Computed values

Task: estimate the HISS result for a niobium-for-tantalum substitution in Al4Ir5Ta (P4/mmm) (1 in 4).
Answer: DOS within ~0.4 eV of EF 0.140 states/eV per atom

Task: estimate the HSE06 result for Si substituting for Ge in CoAlGe (P4/nmm) (1 in 8).
Answer: DOS within ~0.4 eV of EF 0.255 states/eV per atom, spin polarization around the Fermi energy 6.41 %, net magnetic moment of the simulation cell (spin only) 5.503 Bohr magnetons and largest on-site spin moment 0.896 Bohr magnetons

Q: What does PBEsol give for a neutral Sb-on-Ni antisite in Ni3Sb (Pm-3n) (32-atom cell)?
A: The DOS within ~0.4 eV of EF is 0.832 states/eV per atom.

Q: What does optB88-vdW give for NbHf2TiO8 (Pmm2)?
A: The DOS within ~0.4 eV of EF is 0.161 states/eV per atom.

Q: What does HSE12s give for AuAgBa2Sb2 (P-6m2)?
A: The DOS within ~0.4 eV of EF is 0.051 states/eV per atom.

Task: estimate the r²SCAN result for Cu3Ag2Pd6 (R-3m).
Answer: DOS within ~0.4 eV of EF 0.687 states/eV per atom

Task: estimate the r2SCAN+SOC result for an iridium-for-silicon substitution in TaSi2 (P3212) (1 in 18).
Answer: DOS within ~0.4 eV of EF 0.328 states/eV per atom

Q: What does r²SCAN give for a neutral aluminum-on-nickel antisite defect in AlNiCoFe (F-43m) (32-atom cell)?
A: The DOS within ~0.4 eV of EF is 0.632 states/eV per atom, the spin polarization around the Fermi energy is -58.46 %, the net magnetic moment of the simulation cell (spin only) is 41.6 Bohr magnetons and the largest on-site spin moment is 3.181 Bohr magnetons.

Task: estimate the r²SCAN result for a nickel-for-palladium substitution (5-fold site) in Sn2Pd4Mg (R-3m) (1 in 16).
Answer: DOS within ~0.4 eV of EF 0.461 states/eV per atom

Task: estimate the vdW-DF2 result for MgYScPd3 (I4/mmm).
Answer: DOS within ~0.4 eV of EF 0.568 states/eV per atom

Task: estimate the r²SCAN result for a neutral tantalum-on-zinc antisite defect in Zn6TaTi2 (P6/mmm) (27-atom cell).
Answer: DOS within ~0.4 eV of EF 0.639 states/eV per atom

Q: What does PBEsol give for a neutral Sn-on-In antisite (site 2 of 7) in Ag3In7Sn2 (P3m1) (36-atom cell)?
A: The DOS within ~0.4 eV of EF is 0.398 states/eV per atom.